Computed values

baddeleyite-type HfO₂, oxygen self-interstitial, charge +1, spin 1/2, about C1 symmetry, nucleus: Hf with 8 O at 2.08 to 2.28 Å, 2.17 Å from the atom with the most spin; PBEsol on HSE06 geometries (remark: the isotropic part lacks core polarization); Hf-177 isotropic HFCC -12.6 MHz; b(¹⁷⁷Hf) in A∥ = a + 2b -0.29 MHz